With evGW0@r2SCAN, we obtain for rhombohedral GaAl3BP5 [R3m] (-1% biaxial strain in the (10-10) plane) a computed smallest direct gap of 2.011 eV.